Calculated properties

crystal	symmetry	case	functional	remark	theoretical VBM–CBM gap [eV]	observed
Mg2SSe	Pmmn	(010) face, 21.3 Å film	HSE06 hybrid DFT	-	2.82	-
Ca3PBrCl2	P4/mmm	-	HSE06 hybrid DFT	-	2.66	-
potassium tetrahydridoborate	P42/nmc	(100) face, 7.0 Å film	HISS	-	6.83	-
CuInSn	P42/mmc	(101) face, 14.6 Å film	DFT (PBEsol)	-	0.00	-
PbSnS2	C2/m	(010) face, 6.2 Å film	DFT (PBEsol)	-	0.22	bulk PbSnS2 (Pnma): optical gap 1.05 eV
EuCuGa3	I4mm	-	HSE06 hybrid DFT	not the ground state	0.00	-
RbLi2BiCl6	R-3	(11-20) face, 13.1 Å film	HSE06 hybrid DFT	doubtful: the cells may differ in a second way, such as a distortion that only some of them made, so their differences needn't come from the stated change	4.40	-
InAl2AsSb2	Imm2	(010) face, 12.9 Å film	PBEsol+SOC	-	0.61	-
HfV2Ta6C6	Immm	-	DFT (PBEsol)	-	0.00	-
Fe13InGa2	Amm2	-	BEEF-vdW	-	0.00	-
TiTa2Se4	C2/m	(110) face, 13.1 Å film	HSE06 hybrid DFT	doubtful	0.42	-
MgZnSe2	Pna21	(100) face, 10.6 Å film	DFT (PBEsol)	-	2.18	-